Calculated properties

formula & space group & case & method & result \\
\hline
Mn₄AuZn & P4/mmm & - & DFT (r2SCAN) & magnetic moment 0.00 μB per atom \\
RbBrF4 & I4/mcm & - & DFT (r2SCAN) & formation energy -1.74 eV/atom \\
beta-TiCl3 & P63/mcm & transition: Néel & r2SCAN linear response, mean field & T_N^MFA (linear response) 749 K \\
nickel trifluoride & R-3 & start: HSE06 & G₀W₀@HSE06 & G0W0 quasiparticle band gap with an HSE06 starting point 2.47 eV; smallest direct QP gap between same-spin bands from one-shot GW on HSE06 3.04 eV; CBM exchange splitting (G0W0, HSE06 starting point) 0.52 eV; VBM exchange splitting ΔEex (G₀W₀/HSE06) 0.49 eV \\
Li₂Fe₃SbO₈ & Cm & - & hybrid DFT (HSE06) & computed band gap 2.55 eV \\
manganese sulfate & Pmn2₁ & - & hybrid DFT (HSE06) & computed band gap 6.17 eV \\
LiMn₂TeO₆ & Pnn2 & - & DFT (r2SCAN) & computed direct band gap 0.70 eV \\
La₃TiSb₅ & P6₃/mcm & - & DFT-PBE & cell volume per atom 28.0 Å3/atom \\